Computed values

Compound & Space group & Case & Theory & Remark & Result \\
\hline
Cs₂AgSbCl₆ double perovskite & - & - & r2SCAN+SOC & - & undoped Seebeck coefficient with scattering by density of states (900 K) -216 μV/K \\
Ga3Al2P3S3 & Pmm2 & - & r2SCAN & - & highest polar longitudinal frequency 552 cm-1 \\
Cs₂Hg₃Se₄ & Ibam & - & r2SCAN+rVV10 & without LO-TO splitting & highest zone-center phonon 240 cm-1 \\
W₃MoS₈ & P-6m2 & free holes & r2SCAN+SOC & The undoped crystal's own electrons and holes change the coefficient by 10 μV/K or more up to 10¹⁸ per cm³ at 900 K, and the second set's often at heavier doping and lower temperature too. Those values hang on the gap, and on giving electrons and holes the same relaxation time. r2SCAN usually makes a gap too narrow & Seebeck coefficient at 300 K (doping 1e+18 per cm³) 441 μV/K; Seebeck coefficient at 300 K (doping 1e+19 per cm³) 246 μV/K; Seebeck coefficient at 300 K (doping 1e+20 per cm³) 89 μV/K; Seebeck coefficient at 300 K (doping 1e+21 per cm³) 41 μV/K \\
BaCuAsS₄ & I-4 & - & r2SCAN+rVV10 & without LO-TO splitting & highest zone-center phonon 381 cm-1 \\
ZrGeSe₃S & Cmc2₁ & free carriers (electrons) & r2SCAN+SOC & The undoped crystal's own electrons and holes change the coefficient by 10 μV/K or more up to 10¹⁸ per cm³ at 900 K, and the second set's often at heavier doping and lower temperature too. Those values hang on the gap, and on giving electrons and holes the same relaxation time. r2SCAN usually makes a gap too narrow. HSE06 gives these bands a gap of 1.24 eV & Seebeck coefficient at 600 K (doping 1e+18 per cm³) -641 μV/K; Seebeck coefficient at 600 K (doping 1e+19 per cm³) -444 μV/K; Seebeck coefficient at 600 K (doping 1e+20 per cm³) -252 μV/K; Seebeck coefficient at 600 K (doping 1e+21 per cm³) -82 μV/K \\
MgZnO₂ & Pmc2₁ & free holes & PBEsol on HSE06 bands+SOC & - & drift mobility at 300 K 5.2 cm²/(V s); weighted mobility at 300 K 82 cm²/(V s); diffusion coefficient at 300 K 0.13 cm²/s; momentum relaxation time at 300 K 9.0 fs; acoustic branches share of resistance to nearest 5 percent 25; conductivity mass at 300 K 3.0 m_e \\
Sr2GeO4 & P21/c & at 300 K & r2SCAN & - & frequency below which heat is carried (50%) 53 cm-1; frequency below which heat is carried (90%) 172 cm-1 \\